According to PET-OMAD-S (machine-learned potential), ZnRhSi2 (P4/nmm) (+4.5% uniaxial strain along [010]) has a strain energy per atom of 1.732 meV per atom and a uniaxial stress (tension positive) of 1.967 GPa.
At the DFT-PBEsol level, Rh4CuAl5 (#123) shows an atomic volume of 13.2 Å³ per atom.
According to DFT-r2SCAN, TiWO4 (#12) (in the TiVO4 lattice) has a mean nearest-neighbour (NN) spacing of 1.843 angstrom and a W-site bond distance averaged over the first neighbor shell of 1.750 angstrom.
According to HISS, Nb3Cr8Zn (#156) has a theoretical band-gap energy of 0.00 eV.